Calculated properties

HSE06 on r2SCAN geometries run on P-4m2 GaAlAs2 with 6.8×10²⁰ S atoms/cm³ occupying 3.12% of the As positions, neutral dopants arranged periodically in an ordered alloy, fixed undoped r2SCAN cell, without spin-orbit interaction (remark: this method missed its lab check) finished: calculated Eg(charged) − Eg(neutral) for the undoped host with as many extra electrons in jellium = -0.018 eV
LAK on r2SCAN geometries run on Ga_Cd-doped wurtzite CdS (P63mc, 2.78% of Cd sites, 5.5×10²⁰ cm⁻³), periodic impurity array (q = 0), undoped r2SCAN+rVV10 latt. params., w/o SOC (remark: the same calculation in HSE06 missed its lab check) finished: calculated Eg(charged) − Eg(neutral) for the undoped host with as many extra electrons in jellium = 0.000 eV, blue shift of the absorption edge of the undoped host at the same electron concentration in jellium = 1.026 eV, optical mass m_opt with the donors replaced by host atoms and jellium at the same free-electron count = 0.382 m_e, intraband plasma frequency of the pure host at equal electron doping with a homogeneous neutralizing background = 1.41 eV
DFT-r2SCAN run on substitutionally Sb-doped MgZnO2 (Pmc21), Sb_Mg on 3.12% of the Mg sites, 6.6×10²⁰ cm⁻³, neutral dopants arranged periodically in an ordered alloy, fixed undoped r2SCAN cell, without spin-orbit interaction (remark: the same calculation in HSE06 missed its lab check) finished: calculated Eg(charged) − Eg(neutral) for the undoped host with as many extra electrons in jellium = -0.014 eV, blue shift of the absorption edge of the undoped host at the same electron concentration in jellium = 0.747 eV, optical mass m_opt with the donors replaced by host atoms and jellium at the same free-electron count = 0.438 m_e, intraband plasma frequency of the pure host at equal electron doping with a homogeneous neutralizing background = 1.44 eV
DFT-r2SCAN run on AlP:Zn (F-43m, N_Zn = 7.6×10²⁰ cm⁻³, 3.12% of Al sites), neutral dopants in a periodic supercell, undoped r2SCAN lattice parameters, without SOC (remark: the same calculation in HSE06 missed its lab check) finished: calculated band gap change of the undoped host at the same hole concentration in a jellium background = 0.027 eV, hole optical mass in the jellium-doped pure host at equal carrier density = 0.645 m_e, unscreened plasma energy of the undoped host at the same hole concentration with a jellium background = 1.27 eV